[GLLB-SC] antiperovskite Ca3NSb, at 1.5 GPa: computed E_gap = 1.56 eV
[r²SCAN+SOC] TaNb3C2P2 in P3m1: formation energy per atom = -0.91 eV/atom
[DFT-PBEsol] ordered Ga0.25Al0.75N in P-43m, (001)-plane biaxial strain: -0.75% (remark: without LO-TO splitting): highest phonon wavenumber at q = 0 (without LO–TO splitting) = 712 1/cm
[DFT-HSE06] Zr5VAu2 in P-4m2 (remark: not the ground state; without LO-TO splitting): highest phonon wavenumber at q = 0 (without LO–TO splitting) = 240 1/cm
[DFT-r2SCAN] CaAgInSi2 in I-4m2 (remark: without LO-TO splitting): highest phonon wavenumber at q = 0 (without LO–TO splitting) = 456 1/cm
[DFT-r2SCAN] RbKCd2As2 in P-3m1: lowest optical-branch frequency at the BZ center (negative for an imaginary mode) = 40.04 1/cm
[DFT-HSE06] Sr2HfZrP4 in P2/m: formation energy per atom = -1.36 eV/atom
[PET-OMat-S (machine-learned potential)] CoNi5 in P-6m2: lowest optical-branch frequency at the BZ center (negative for an imaginary mode) = 67.97 1/cm
[DFT-HSE06] MnCuZn6 in P4/mmm, (001)-plane biaxial strain: -2% (remark: without LO-TO splitting): highest phonon wavenumber at q = 0 (without LO–TO splitting) = 210 1/cm
[DFT-HSE06] A15 trichromium silicide, (110) in-plane biaxial strain of -3.6%, no out-of-plane cell relaxation: DOS within ~0.2 eV of EF = 0.456 states/eV per atom, ΔE vs. the undeformed cell = 66.89 meV per atom, average in-plane stress (tensile positive) = -29.56 GPa
[DFT-HSE06] NiCu2Sn4 in C2/m, +2% uniaxial strain along [001], other dimensions held: computed E_gap = 0.00 eV
[DFT-PBEsol] scheelite calcium tungstate, (001) in-plane biaxial strain of +1.5%, no out-of-plane cell relaxation (remark: without LO-TO splitting): highest phonon wavenumber at q = 0 (without LO–TO splitting) = 900 1/cm; vs lab value: unstrained CaWO4 (scheelite, I41/a): highest zone-centre phonon = 912 cm⁻¹ (single crystal, Raman, Ag mode)
[DFT-PBEsol] Ti4SbN2S in P-6m2: elastic stiffness c33 = 287.4 GPa, elastic stiffness c44 = 119.0 GPa, Poisson's ratio from the Hill-averaged bulk and shear moduli = 0.285, longitudinal wave speed cL in a polycrystal = 6.992 km s⁻¹, speed of sound (shear waves, polycrystal) = 3.832 km s⁻¹, ΘD (elastic) = 541.8 K
[DFT-HSE06] AlBNP in Pmm2, -1.2% axial strain in the [001] direction: DOS within ~0.2 eV of EF = 0.139 states/eV per atom
[DFT-HSE06] chalcopyrite zinc tin arsenide in I-42d, (001)-plane biaxial strain: -0.5%: computed direct band gap = 0.679 eV, ΔE vs. the undeformed cell = 0.395 meV per atom, average in-plane stress (tensile positive) = -0.489 GPa; vs lab value: unstrained ZnSnAs2 (I-42d): band gap = 0.7 eV
[DFT-HSE06] NaICl in P1: computed E_gap = 3.16 eV